Simulation summary

reaction ZrCl4* → ZrCl3* + Cl* on Si-terminated ZrSi2(021) (axes c < a < b) by rev-vdW-DF2 (remark: this method missed its lab check; the barrier may be too low, as DFT didn't follow the whole path) → activation barrier from the adsorbed reactant 0.21 eV, energy of the transition state relative to the gas-phase reactant -1.43 eV
the reaction N2H4* → 2 NH2* on Mo(110) precovered with 7.1 F per nm², 1.12 nm² cell by RPBE//rev-vdW-DF2 (remark: the layer rearranges into a higher form than its reference, and a lower one may exist) → activation barrier from the adsorbed reactant 0.46 eV, reverse activation barrier from the separately adsorbed products 2.40 eV, energy of the transition state less that on the clean surface, both relative to the gas 0.29 eV